DFT results

According to r2SCAN meta-GGA, the (110) surface of chalcopyrite ZnSnN2 (space group I-42d) (10.0 Å film) has a conduction band minimum below the vacuum level of 4.90 eV.

At the TPSSh level, Si substituting for C in CdC2O4 (space group P21/c) (25% Si) shows a calculated largest gap near E_F of 3.593 eV and a calculated HOMO-LUMO gap of 3.593 eV.

According to GGA-PBEsol, the (101) surface of Ag4Al3 (space group I4/mmm) (8.5 Å film) has an E_surf of 1.13 J m⁻².

At the r2SCAN meta-GGA level, the point defect Sc_Ca in Sn3AuCa3Ge2 (space group P31m, #157) (1 in 9) shows a D(E) averaged from about 0.4 eV below to about 0.4 eV above E_F of 0.376 states/eV per atom.

According to TPSS, Ca3MgNb2N6 (space group P1) has a hole effective mass (harmonic mean over directions) of 0.655 mₑ and a mixing energy relative to Ca2NbN3 and Mg2NbN3 in the C2/c structure of 25.39 meV per atom.

At the PET-OMat-S (machine-learned potential) level, TiRbKBrCl5 (space group Imm2, #44) (remark: doubtful: the cell and its end members may not have kept one structure) shows a mixing energy relative to Rb2TiBrCl5 and K2TiBrCl5 in the I4mm structure of 0.893 meV per atom.

According to rev-vdW-DF2, CoW (space group P6_3/mmc, #194) has a D(E) averaged from about 0.4 eV below to about 0.4 eV above E_F of 0.951 states/eV per atom.

According to r2SCAN+D3(BJ), the (10-10) facet of MgS (magnesium sulfide) (space group P6_3mc, #186) (6.9 Å film) has a conduction band minimum below the vacuum level of 3.54 eV.

According to r2SCAN meta-GGA, La4Al3InO4 (space group I4mm) has a cell volume per atom of 22.9 A^3/atom.

At the r2SCAN meta-GGA level, the (11-20) surface of BaCuBi (space group P-6m2) (4.6 Å film) shows a mean nearest-neighbor separation of 2.774 Å, a separation of the film's two opposite outermost atomic planes of 2.685 Å and a separation of the closest pair of atoms of 2.548 Å.

According to PET-OMat-S (machine-learned potential), a neutral Cr vacancy in Cr2Ir9Ni (space group P4/mmm) (48-atom cell, from the pure elements) has a defect formation enthalpy ΔH_f of 2.71 eV.

At the MS-PBEl level, a (110)-oriented BiPd4Pt4 surface (space group I4/mmm, #139) (12.0 Å film) (remark: doubtful: it includes the strain energy of another functional's geometry) shows an E_surf of 1.94 J m⁻².

According to GGA-PBEsol, Ca substituting for Na in CsNaPH (space group P3m1) (1 in 9) has a net spin magnetic moment per cell of 0.926 μB.

According to r2SCAN meta-GGA, the (110) surface of CuInSn (space group F-43m) (13.4 Å film) has an E_vac − E_F of 4.33 eV.

According to optB88-vdW, Ru2CsAsP (space group Cmcm, #63) (remark: doubtful: it includes the strain energy of another functional's geometry) has a mixing energy relative to CsRu2As2 and CsRu2P2 in the I4/mmm structure of -1.319 meV per atom.

According to GGA-PBEsol, Rh3NbTi2 (space group P4/mmm, #123) has a D(E) averaged from about 0.2 eV below to about 0.2 eV above E_F of 0.949 states/eV per atom, an isotropic shear modulus μ (Hill approximation) of 62.88 GPa, a VRH-averaged elastic modulus E of 172.3 GPa, a single-crystal elastic constant C11 of 318.4 GPa, a single-crystal elastic constant C12 of 129.8 GPa and a single-crystal elastic constant C13 of 203.1 GPa.